Computed values

- non-crystalline Ta2O5-WO3 (42.5 mol% WO3, balance Ta2O5): r2SCAN with HSE06's shift (remark: a learned potential made the glass) calculated optical band gap Eg from the Tauc plot 4.15 eV, n (λ = 633 nm) 2.063
- amorphous Si65Al30Y5 oxynitride with 62% N: r2SCAN with HSE06's shift (remark: a learned potential made the glass) calculated optical band gap Eg from the Tauc plot 4.98 eV, n (λ = 633 nm) 1.903
- non-crystalline Ge10Sb30Se36Te24: r2SCAN with HSE06's shift (remark: a learned potential made the glass) n (λ = 1550 nm) 3.777
- a-Ca70Mg5P5Zr20: r²SCAN (remark: a learned potential made the glass) density ρ 2.242 g/cm^3, mean coordination number 12.1, average bond length 3.692 angstrom, formation energy relative to the pure elements 0.00160 eV/atom
- amorphous Sb35Ge7Te58: r2SCAN+rVV10 (remark: a learned potential made the glass) density ρ 5.774 g/cm^3, E-modulus 20.9 GPa, mean coordination number 2.69, average bond length 2.871 angstrom, formation energy relative to the pure elements 0.0118 eV/atom
- non-crystalline Si0.78Mg0.22OxNy (N/(N+O) = 0.35): r²SCAN (remark: a learned potential made the glass) static dielectric constant ε0 7.34
- non-crystalline Si0.5Al0.35Y0.15OxNy (N/(N+O) = 0.22): r2SCAN with HSE06's shift (remark: a learned potential made the glass) calculated optical band gap Eg from the Tauc plot 5.23 eV, n (λ = 633 nm) 1.767
- non-crystalline ZnO-In2O3-WO3 (23 mol% WO3 and 14.9 mol% In2O3, balance ZnO): r2SCAN with HSE06's shift (remark: a learned potential made the glass) calculated optical band gap Eg from the Tauc plot 3.35 eV, n (λ = 633 nm) 2.058
- non-crystalline As24Ge11.5Se64.5: HSE06 (remark: a learned potential made the glass) calculated bandgap without tail states 2.23 eV
- non-crystalline Si0.4C0.35H0.25 (ρ = 2.085 g/cm³): r2SCAN with HSE06's shift (remark: a learned potential made the glass; this method failed a lab check: refractive index) n (λ = 633 nm) 2.345
- non-crystalline In0.1Sb0.3Te0.1Se0.5: r²SCAN (remark: a learned potential made the glass) static dielectric constant ε0 28.4
- non-crystalline H0.34C0.31Si0.2N0.15 (ρ = 2.507 g/cm³): r2SCAN with HSE06's shift (remark: a learned potential made the glass; this method failed a lab check: refractive index) n (λ = 633 nm) 2.148